DFT results

When a freestanding sheet of NbPbPCl is calculated with DFT-PBE (remark: doubtful), the WF is 3.94 eV.
We ran DFT (LDA) on rhombohedral CoAg in R-3m, No. 166 and found that its magnetic moment is 0.81 μB per atom.
When hexagonal WMo3O8 in P-6m2, No. 187 is calculated with DFT-PBE, the hole effective mass (harmonic mean over directions) is 0.562 m₀.
When rhombohedral Cu3InAlO6 in R3m, No. 160 is calculated with RPBE, the average DOS within approximately ±0.4 eV of the Fermi level is 0.613 states/eV per atom, the DOS spin polarization near EF is -42.67 % and the maximum atom-resolved spin moment is 0.562 μ_B.
When MoCo2Al in Fm-3m (-3% uniaxial strain along [001]) is calculated with DFT (LDA), the density is 8.377 g cm⁻³, the ⟨dNN⟩ is 2.495 Å, the minimum first-shell distance around Al is 2.495 Å, the d_max from Al to its first coordination shell is 2.495 Å and the strain averaged over the two transverse directions is 1.422 %.
When RuPtCu2Al8 in C222 (-2.25% biaxial strain in the (001) plane) is calculated with DFT (LDA), the atomic volume is 14.4 Å^3/atom.
We ran Tersoff (force field) on wurtzite GaN (at 7.5 gigapascals) and found that its lowest ω_opt(Γ) (< 0 if imaginary) is 151.8 cm^-1.
We ran rigid-ion Morse (force field) on Ba2SrTi3O9 in Cmmm (-1.2% uniaxial strain along [010]) and found that its strain energy Es is 1.383 meV atom⁻¹ and its longitudinal stress in uniaxial tension (+) or compression (−) is -2.975 GPa.
We ran DFT-PBEsol on rhombohedral SnSiC2 in R3m, No. 160 ((0001)-plane biaxial strain: +2.4%, cell clamped out of plane) and found that its strain energy Es is 18.73 meV atom⁻¹ and its average of the two in-plane principal stresses (tension taken as positive) is 9.195 GPa.
We ran DFT (r2SCAN) on a freestanding sheet of ZrS2 (+2% equibiaxial in-plane strain) and found that its IP is 6.93 eV.
When trigonal PtSiCSn in P3m1, No. 156 is calculated with rev-vdW-DF2, the average DOS within approximately ±0.4 eV of the Fermi level is 0.348 states/eV per atom.
When monoclinic Ge3C in C2/m, No. 12 is calculated with PET-MAD-S 1.6 (machine-learned potential), the lowest ω_opt(Γ) (< 0 if imaginary) is 47.85 cm^-1.